With r2SCAN, we obtain for La-doped wurtzite AlN with La on 8.33% of cation sites ((0001) film, ε_xx = ε_yy = +3%, single SQS cell (Al44La4N48), single ferroelectric domain) (remark: the same calculation in r2SCAN+rVV10 missed its lab check) a d33,f along the film normal of 7.84 pm/V. With r²SCAN+rVV10, we obtain for the band of the in-plane vibration of H bonded to three Ru (the lower in wavenumber of 2 such; one mode per cell) at the reacting site before the step Et* + H* → C2H6 (earlier: C2H6 dissociates at a bond to H) on bare Ru(0001) surface (slab model with a cell area of 1.0 nm²) (remark: not checked against measurements) a per-cell infrared absorption intensity for light polarized normal to the surface of 0.0 km/mol. With HSE06, we obtain for fluorine substituting for oxygen in amorphous indium gallium zinc oxide (In:Ga:Zn = 1:3:6) (site: O, original neighbors: Zn 1.92 Å, Zn 1.97 Å, Ga 2.03 Å, In 2.23 Å) (remark: a learned potential made the glass; not checked against measurements; one site in one model; the ion has left its site, so it's more like an interstitial near a neutral vacancy; a lower form of another sort isn't counted) a transition level ε(+/-) measured down from the CBM of -0.36 eV. Calculations on the AsF3 + F⁻ channel of DEA to gaseous AsF4 with PBE0-D3(BJ)//ωB97X-D3(BJ) (remark: not checked against measurements) yield a minimum energy thermochemically required for the reaction at 0 K of -1.72 eV. Calculations on the elementary step SiClN(CH3)2* → SiN(CH3)2* + Cl* on the Si-terminated (011) surface of IrSi (axes b < a < c) with r²SCAN+rVV10//rev-vdW-DF2 (remark: not checked against measurements) yield a reaction energy with each species adsorbed separately of 0.46 eV. Calculations on the elementary step HF(ads) + O(ads) → OH(ads) + F(ads) on Mo(321) with rev-vdW-DF2 (remark: not checked against measurements) yield a reaction energy with each species adsorbed separately of -1.35 eV. With r²SCAN+rVV10, we obtain for a freestanding (101)-oriented HfO2 thin film 8 cation layers thick, cut from the ferroelectric orthorhombic Pca2_1 phase (polar axis ∥ c, 3 O removed and 3 NH put in instead at each surface of a 36 Å² cell) (remark: not checked against measurements; it may have no barrier to the lower form; only metastable) a mean distance from NH to its 3 neighboring cations at the surface with negative polarization charge of 2.25 angstrom, an average Bader charge of NH coordinated to 3 cations on the negatively polarized surface of -1.24 e, a mean bond length ⟨d⟩ between NH2 and its 1 cation neighbour on the face with negative bound charge of 2.05 angstrom, a mean q_Bader of NH2 bound to 1 cation (P− surface) of -0.61 e, a mean bond distance from O to its 3 nearest-neighbor cations at the surface the polarization points away from of 2.09 angstrom and an average Bader charge of O bonded to 3 cations at the negative polar face of -1.31 e. Calculations on wurtzite GaN with Ca on 4.17% of the cation sites and Nb on 2.08% of the cation sites (stress-free, one quasi-random Ga45Ca2NbN48 cell, uniform polarization reversal through the layered hexagonal structure) with r²SCAN+rVV10 yield an average displacement of the anions with respect to the cations of 1.271 angstrom and an average dynamical charge per anion along the switching path of -2.98 e. With scalar-relativistic MP2, we obtain for an isolated neutral Cl–V atom pair (lowest electronic state found, head-on collision, vs. center-of-mass energy) (remark: not checked against measurements) a minimum internuclear distance at a collision energy of 10 eV of 1.399 angstrom, a minimum internuclear distance at a collision energy of 30 eV of 1.188 angstrom, a minimum internuclear distance at a collision energy of 100 eV of 0.916 angstrom, a minimum internuclear distance at a collision energy of 300 eV of 0.702 angstrom and a minimum internuclear distance at a collision energy of 3000 eV of 0.3078 angstrom. With B3LYP-D4/C-PCM, we obtain for aqueous-phase Ge–H bond breaking by the OH⁻ ion in Ge(GeH3)3-H (a molecular model of germanium) (with 3 extra water molecules treated explicitly, 1 mol L⁻¹ etchant, direct pathway involving no adduct) (remark: this method missed its lab check; rough, as its top isn't a saddle; ωB97M-V's barriers for Ge and SiGe are far above those from measured etch rates) an increase in Gibbs energy at 25 °C across the pair of points setting the barrier in ωB97M-V of 145.6 kJ/mol. With r2SCAN, we obtain for a Zn atom (bonded to 4 O; 2.45 Å from the defect) at interstitial H (charge -1; as a hydroxyl; nearest metals Ga at 2.3 Å, Ga at 2.3 Å, Zn at 2.4 Å, Zn at 2.5 Å and In at 3.2 Å) in amorphous InGaZnO4 generated with a cooling rate of 270 K/ps (remark: such values missed their lab check; a learned potential made the glass; metals trap two of the electrons, and in HSE06 such forms are almost never as stable as charge +1; includes a lasting rearrangement of the glass) a C_Q (e²qQ/h) of ⁶⁷Zn of 42.4 MHz and an asymmetry parameter of the nuclear quadrupole interaction of 0.42. Calculations on the reaction Si3H8(g) → SiH(SiH3)2* + H* (dissociative adsorption) at neighbouring atoms of two dimers in one row (bare Ge and bare Ge) on clean Si(001)-(2×1) (2.36 nm² simulation cell) with rev-vdW-DF2//r²SCAN+rVV10 (remark: r2SCAN+rVV10 missed its lab check on barriers; a state with two lone dangling bonds may have a lower, spin-polarized form) yield an energy barrier measured from the adsorbed state of 0.52 eV, a transition-state energy relative to the separated reactants of -0.15 eV, a ΔE‡_rev of 1.31 eV and an overall activation energy, largest rise from any state to a later one of 0.52 eV. Calculations on I–Si bond scission of SiI* to I* + Si* over Cu(111) with RPBE//rev-vdW-DF2 (remark: not checked against measurements) yield a reaction energy with each species adsorbed separately of 0.10 eV. Calculations on nitrogen incorporated in place of oxygen in an amorphous In-Zn-O network (In-to-Zn ratio of 2 to 1) (O site with original O–In bond lengths of 2.10, 2.18, 2.26 and 2.26 Å, E_F at the CBM, referenced to ½N2 and ½O2) with HISS (remark: a learned potential made the glass; not checked against measurements, and a related check on crystals missed; one site in one model) yield an E^f (q = +1) of 5.36 eV and an E^f (q = -1) of 4.34 eV. With ωB97M-V//ωB97X-D3(BJ), we obtain for the gas-phase dissociative electron attachment e⁻ + ZnEt(OEt) → ZnEt⁻ + OEt (remark: not checked against measurements; a structure keeps a stray imaginary mode) a minimum energy thermochemically required for the reaction at 0 K of 2.84 eV. With LC-ωPBE-D3(BJ)/SMD//B3LYP-D4, we obtain for the aqueous cleavage of the Si-Si bond of SiH2(OH)-SiH2BH3⁻ (a cluster model of boron-doped silicon) by HF2⁻ (associative pathway, 3 additional explicit waters, etchant concentration 1 mol/L) (remark: this method missed its lab check; continuum solvation is poor at so high a charge) a ΔG_RC relative to isolated reactants (T = 25 °C) of 26.3 kJ/mol, a G_rel of the intermediate (adduct, 25 °C, separated reactants as reference) of 57.1 kJ/mol, a ΔG‡ of TS2 for Si–Si scission with 2 H transfers at 25 °C, measured from the separated reactants of 145.3 kJ/mol and a product-complex free energy at 25 °C, referenced to the free reactants of -84.2 kJ/mol.